{"compound": "YRhPdIn", "space_group": "No. 216", "system": "Au on the Rh site (Au_Rh), 1 out of 8", "method": "PBEsol", "DOS near EF (about ±0.4 eV) [states/eV per atom]": 0.600}
{"compound": "Y₄InSnC₂", "space_group": "No. 187", "system": "neutral Sn self-interstitial (Snᵢ), 32-atom simulation cell", "method": "r2SCAN", "DOS near EF (about ±0.4 eV) [states/eV per atom]": 0.349}
{"compound": "Ca2ScAg3", "space_group": "P4/mmm", "system": "Pd substituting for Ag (13-fold site), 8.33% Pd", "method": "HSE12s", "DOS near EF (about ±0.4 eV) [states/eV per atom]": 0.608}
{"compound": "PtPd₁₂In₃", "space_group": "No. 123", "system": "Cd on the In site (Cd_In) (site 1 of 2), 1 out of 6", "method": "PBEsol", "DOS near EF (about ±0.4 eV) [states/eV per atom]": 0.960}
{"compound": "ordered Mg₀.₅Hg₀.₅SnSe₂", "space_group": "No. 10", "system": "neutral Mg antisite on the Sn site (Mg_Sn) (site 1 of 2), 32-atom simulation cell", "method": "PBEsol", "DOS near EF (about ±0.4 eV) [states/eV per atom]": 0.191}
{"compound": "TiTa₂AlC₂", "space_group": "No. 194", "system": "Si on the Al site (Si_Al), 1 out of 8", "method": "PBEsol", "DOS near EF (about ±0.4 eV) [states/eV per atom]": 0.281}
{"compound": "FeCoPdNi", "space_group": "P4mm", "method": "vdW-DF2", "DOS near EF (about ±0.4 eV) [states/eV per atom]": 1.094, "spin polarisation in the vicinity of the Fermi level [%]": -63.16, "largest on-site spin moment [μ_B]": 2.640}
{"compound": "Ti2BrCl3I2", "space_group": "Pm", "method": "LDA", "remark": "doubtful: the cells may differ in a second way, such as a distortion that only some of them made, so their differences needn't come from the stated change", "DOS near EF (about ±0.4 eV) [states/eV per atom]": 0.999}